DFT results

We ran ωB97X-D3(BJ) on gaseous CoH(GeH3)Cp(CO) and found that its dipole moment is 2.86 D.
When gaseous Mo(OH)4Cl is calculated with ωB97X-D3(BJ), the dipole moment is 0.28 D.
We ran rev-vdW-DF2 on gaseous LiC10H18N3, the monomer of Li2(C10H18N3)2 (C10H18N3 has SMILES CN(C)Cc1ccc(CN(C)C)[n-]1) (of the crystal in space group P21/c, Z = 4 (primitive cell)) and found that its dipole moment is 6.07 D.
We ran ωB97X-D3(BJ) on gaseous B(CH3)2(N(CH3)2) and found that its dipole moment is 1.20 D.